First-principles data

Q: What does DFT (PBE) give for Ba1 Cu2 S2 (I4/mmm) ((001) biaxial strain, ε = +3%)?
A: The E(ε) − E(0) is 11.35 meV atom⁻¹ and the average in-plane normal stress (+ tensile, − compressive) is 3.037 GPa.

Task: estimate the CHGNet 0.3.0 (machine-learned potential) result for β-Li3Sb ([001]–[110] shear strain: +5.4%).
Answer: E(ε) − E(0) 2.468 meV atom⁻¹ and τ_shear 0.892 GPa

Task: estimate the PET-MAD-S 1.6 (machine-learned potential) result for zinc-blende AlAs (F-43m) (+0.5% uniaxial strain along [001]).
Answer: E(ε) − E(0) 0.148 meV atom⁻¹ and longitudinal stress in uniaxial tension (+) or compression (−) 0.387 GPa

Task: estimate the PET-MAD-S 1.6 (machine-learned potential) result for ScInN2 (P-4m2) (+1% biaxial strain in the (001) plane, other dimensions held).
Answer: E(ε) − E(0) 2.694 meV atom⁻¹ and average in-plane normal stress (+ tensile, − compressive) 2.798 GPa

Task: estimate the DFT (r2SCAN) result for Al2 Ga1 N1 P2 (P3m1) ((0001)-plane biaxial strain: -2.25%, cell clamped out of plane).
Answer: E(ε) − E(0) 14.29 meV atom⁻¹ and average in-plane normal stress (+ tensile, − compressive) -6.221 GPa

Task: estimate the DFT (PBEsol) result for Al1 N2 Sc1 (P-4m2) ((001)-plane biaxial strain: -2.4%, cell clamped out of plane).
Answer: E(ε) − E(0) 16.84 meV atom⁻¹ and average in-plane normal stress (+ tensile, − compressive) -9.517 GPa

Task: estimate the DFT (PBEsol) result for fcc Ca (Fm-3m) (+2% biaxial strain in the (111) plane).
Answer: E(ε) − E(0) 3.536 meV atom⁻¹ and average in-plane normal stress (+ tensile, − compressive) 0.724 GPa

Q: What does PET-OMAD-S+D3(BJ) (machine-learned potential) give for Cd1 Mg1 S2 (P3m1) (+3% [0001] uniaxial strain)?
A: The E(ε) − E(0) is 3.899 meV atom⁻¹ and the longitudinal stress in uniaxial tension (+) or compression (−) is 1.898 GPa.

Q: What does PET-OMAD-S (machine-learned potential) give for B2 RhAl (Pm-3m) (-1.5% uniaxial strain along [111], other dimensions held)?
A: The E(ε) − E(0) is 3.304 meV atom⁻¹ and the longitudinal stress in uniaxial tension (+) or compression (−) is -5.517 GPa.

Q: What does PET-MAD-S 1.6 (machine-learned potential) give for zinc-blende BP (F-43m) (-4.5% biaxial strain in the (111) plane)?
A: The E(ε) − E(0) is 73.73 meV atom⁻¹ and the average in-plane normal stress (+ tensile, − compressive) is -24.39 GPa.

Task: estimate the DFT (PBEsol) result for antifluorite Li2Se (Fm-3m) ((111) biaxial strain, ε = +1%).
Answer: E(ε) − E(0) 0.705 meV atom⁻¹ and average in-plane normal stress (+ tensile, − compressive) 0.784 GPa

Q: What does rSCAN give for antifluorite Be2C (ε = +1.6% along [111], all other strain components zero)?
A: The E(ε) − E(0) is 2.485 meV atom⁻¹ and the longitudinal stress in uniaxial tension (+) or compression (−) is 7.325 GPa.

Task: estimate the bond-order (force field) result for zinc-blende CdSe ((001) biaxial strain, ε = +1%).
Answer: E(ε) − E(0) 1.061 meV atom⁻¹ and average in-plane normal stress (+ tensile, − compressive) 0.606 GPa

Task: estimate the PBEsol+D3 result for GaAlP2 (P3m1) (-2% biaxial strain in the (0001) plane).
Answer: E(ε) − E(0) 10.12 meV atom⁻¹ and average in-plane normal stress (+ tensile, − compressive) -4.107 GPa

Task: estimate the PET-OMat-S (machine-learned potential) result for Al1 Ga1 N2 (P4/mmm) ((001)-plane biaxial strain: +2.4%, cell clamped out of plane).
Answer: E(ε) − E(0) 15.17 meV atom⁻¹ and average in-plane normal stress (+ tensile, − compressive) 10.55 GPa

Q: What does DFT (LDA) give for delafossite CuGaO2 (R-3m) (+1.2% [0001] uniaxial strain)?
A: The E(ε) − E(0) is 2.163 meV atom⁻¹ and the longitudinal stress in uniaxial tension (+) or compression (−) is 5.356 GPa.

Q: What does PET-OMat-S (machine-learned potential) give for B1 CaTe ((001)-plane biaxial strain: +2%, cell clamped out of plane)?
A: The E(ε) − E(0) is 7.341 meV atom⁻¹ and the average in-plane normal stress (+ tensile, − compressive) is 1.668 GPa.

Task: estimate the DFT (r2SCAN) result for wurtzite SiGe (P63mc) ((0001) biaxial strain, ε = +2.4%).
Answer: E(ε) − E(0) 15.42 meV atom⁻¹ and average in-plane normal stress (+ tensile, − compressive) 4.752 GPa

Task: estimate the WC result for alpha-Li2O ([001]–[110] shear strain: +2.25%).
Answer: E(ε) − E(0) 0.665 meV atom⁻¹ and τ_shear 1.140 GPa

Task: estimate the DFT (PBE) result for As1 B3 N2 (I-4m2) ((001) biaxial strain, ε = -1.6%).
Answer: E(ε) − E(0) 7.564 meV atom⁻¹ and average in-plane normal stress (+ tensile, − compressive) -9.124 GPa

Task: estimate the non-SCC DFTB (tight binding) result for low quartz (SiO2) ((0001) biaxial strain, ε = +1%).
Answer: E(ε) − E(0) 0.586 meV atom⁻¹ and average in-plane normal stress (+ tensile, − compressive) 0.739 GPa

Q: What does PBE+D3(BJ) give for C1 Si1 (P3m1) ((0001)-plane biaxial strain: +1.5%, cell clamped out of plane)?
A: The E(ε) − E(0) is 8.250 meV atom⁻¹ and the average in-plane normal stress (+ tensile, − compressive) is 8.001 GPa.

Q: What does rev-vdW-DF2 give for antifluorite Na2Te (-0.8% [110] uniaxial strain)?
A: The E(ε) − E(0) is 0.307 meV atom⁻¹ and the longitudinal stress in uniaxial tension (+) or compression (−) is -0.245 GPa.

Q: What does PBEsol+D3(BJ) give for SrAlSiH (P3m1) (-2.25% biaxial strain in the (0001) plane)?
A: The E(ε) − E(0) is 10.89 meV atom⁻¹ and the average in-plane normal stress (+ tensile, − compressive) is -4.489 GPa.